S on O's site next to W on Hf's site in monoclinic HfO2 (P21/c) (charge +2, on the O site with 3 Hf at 2.04 to 2.14 Å, atom: Hf with 6 O at 2.03 to 2.26 Å and 1 S at 2.58 Å, 2.6 Å from the defect) was studied in PBEsol ΔSCF on r2SCAN geometries (remark: such values missed their lab check, which had only other elements; the frozen core may make Hf's shifts 10 to 20% too large), where its ΔBE(Hf 4f) vs. defect-free bulk equals 0.33 eV. Within r2SCAN ΔSCF on HSE06+D3(BJ) geometries, a Hf atom (bonded to 5 O at 2.03 to 2.27 Å and 1 S at 2.48 Å; 2.0 Å from the defect's centre; 2.2 Å into the amorphous HfO2 from the interface) at an O vacancy (charge 0; 1.1 Å into the amorphous HfO2 from the interface) in a stack of a-HfO2 on monolayer MoS2 (remark: atoms' shifts narrowly missed their lab check; one small model of the interface; includes a wider rearrangement of the stack; atoms move off their sites; the frozen core made Hf's shifts 21% too large in test molecules) is found to have a Hf 4f binding energy shift with respect to the same atom without the defect of 0.10 eV. N on O's site next to interstitial H in HfSiO4 (I41/amd) (charge +2, atom: Hf with 7 O at 2.01 to 2.43 Å and 1 N at 2.20 Å, 2.2 Å from the defect) was studied in HSE06 ΔSCF on r2SCAN geometries (remark: such values missed their lab check, which had only other elements; the frozen core may make Hf's shifts 10 to 20% too large), where its ΔBE(Hf 4f) vs. defect-free bulk equals 0.65 eV. Within PBEsol ΔSCF on HSE06 geometries, a Hf atom (bonded to 6 O at 2.07 to 2.26 Å and 1 Al at 3.10 Å; 2.1 Å from the defect's centre; 1.4 Å into the amorphous HfO2 from the interface) at an O vacancy (charge 0; 0.1 Å into the amorphous Al2O3 from the interface) in a stack of amorphous HfO2 on amorphous Al2O3 (remark: atoms' shifts narrowly missed their lab check; one small model of the interface; a lower structure may be missing; the frozen core made Hf's shifts 21% too large in test molecules) is found to have a Hf 4f binding energy shift with respect to the same atom without the defect of -0.31 eV, a contribution of initial-state effects to the hafnium 4f XPS shift compared with the same atom without the defect of 0.05 eV and a contribution of final-state screening to the hafnium 4f XPS shift compared with the same atom without the defect of -0.36 eV. The N(i)–Hf(Al) pair in 2H-AlN (charge 0, atom: Hf with 6 N at 2.03 to 2.86 Å, part of the defect) was studied in HSE06 ΔSCF on r2SCAN geometries (remark: such values missed their lab check, which had only other elements; the frozen core may make Hf's shifts 10 to 20% too large), where its Hf 4f BE shift referenced to the hafnium-on-aluminum defect with charge +1 equals -1.19 eV. A Hf atom (bonded to 6 O at 2.02 to 2.35 Å and 1 F at 2.17 Å; bonded to the added F; 2.9 Å into the amorphous HfO2 from the interface) at an O vacancy with added F (charge +1; 1.8 Å into the amorphous HfO2 from the interface) in a stack of amorphous HfO2 on amorphous InGaZn4O7 was studied in HSE06 ΔSCF (remark: atoms' shifts narrowly missed their lab check; one small model of the interface; the frozen core made Hf's shifts 21% too large in test molecules), where its Hf 4f binding energy shift with respect to the same atom without the defect equals 0.47 eV. Within r2SCAN ΔSCF, a Hf atom (bonded to 1 N at 2.03 Å and 5 O at 2.11 to 2.21 Å; bonded to the added N; 3.2 Å into the monoclinic HfO2(010) from the electrode's outer plane) at N on O's site (4.5 Å into the monoclinic HfO2(010) from the electrode's outer plane) in a stack of metal-insulator-metal stack (monoclinic HfO2(010), Mo(110) electrodes, O excess of 5.6 atoms/nm²) (remark: atoms' shifts narrowly missed their lab check; one small model of the interface; without the defect, a final state screened by an electron from the metal, up to 1 eV under the poorly screened one; the frozen core made Hf's shifts 21% too large in test molecules) is found to have a Hf 4f binding energy shift with respect to the same atom without the defect of -0.49 eV. Within r2SCAN ΔSCF on HSE06 geometries, a Hf atom (bonded to 6 O at 1.95 to 2.49 Å; 0.8 Å into the amorphous SiO2 from the SiO2/HfO2 interface nearest the channel's lower face) in a stack of HfO2/SiO2 on a (001)-oriented silicon substrate (remark: atoms' shifts narrowly missed their lab check; one small model of the interface; a final state kept from drawing electrons into an empty level; the frozen core made Hf's shifts 21% too large in test molecules; includes this model's interface dipole) is found to have a Hf 4f BE shift (reference: mean peak position inside the amorphous HfO2 film) of 0.46 eV. Within HSE06 ΔSCF on r2SCAN geometries, F on O's site next to Hf on Zr's site in monoclinic ZrO2 (P21/c) (charge +1, on the O site with 3 Zr at 2.05 to 2.16 Å, atom: Hf with 6 O at 2.04 to 2.22 Å and 1 F at 2.15 Å, part of the defect) (remark: such values missed their lab check, which had only other elements; the frozen core may make Hf's shifts 10 to 20% too large) is found to have a Hf 4f BE shift referenced to the hafnium-on-zirconium defect with charge 0 of 0.41 eV. The Hf(La)–Hf(La) pair in hexagonal La2O3 (charge +2, on the O site with 4 La at 2.37 to 2.45 Å, atom: Hf with 6 O at 2.07 to 2.22 Å, part of the defect) was studied in r2SCAN ΔSCF (remark: such values missed their lab check, which had only other elements; the frozen core may make Hf's shifts 10 to 20% too large), where its Hf 4f BE shift referenced to the hafnium-on-lanthanum defect with charge +1 equals 0.09 eV, its Hf 4f BE shift due to initial-state effects, relative to the Hf-on-La defect at q = +1 equals 0.07 eV and its final-state contribution to the Hf 4f core-level shift relative to Hf on the La site in charge state +1 equals 0.02 eV. Within HSE06 ΔSCF, a Hf atom (bonded to 1 F at 1.95 Å and 5 O at 1.98 to 2.40 Å; bonded to the added F; 0.6 Å into the amorphous HfO2 from the interface) at an O vacancy with added 2 F (charge 0; 1.4 Å into the amorphous InGa3Zn2O8 from the interface) in a stack of amorphous HfO2 on amorphous InGa3Zn2O8 (remark: atoms' shifts narrowly missed their lab check; one small model of the interface; includes a wider rearrangement of the stack; the frozen core made Hf's shifts 21% too large in test molecules) is found to have a Hf 4f binding energy shift with respect to the same atom without the defect of -0.38 eV. Within r2SCAN ΔSCF on HSE06 geometries, a Hf atom (bonded to 6 O at 2.01 to 2.60 Å; 2.4 Å from the defect's centre; 0.6 Å into the amorphous HfO2 from the interface) at an O vacancy (charge +2; at the interface) in a stack of amorphous HfO2 film on amorphous In2O3 (remark: atoms' shifts narrowly missed their lab check; one small model of the interface; includes a wider rearrangement of the stack; the frozen core made Hf's shifts 21% too large in test molecules) is found to have a Hf 4f binding energy shift with respect to the same atom without the defect of 0.44 eV.